Task: estimate the r²SCAN result for Na3Sc2AlO6 (space group C2/m, No. 12).
Answer: closest Al–O contact distance 1.97 Å, closest Sc–O contact distance 2.11 Å and closest Na–O contact distance 2.35 Å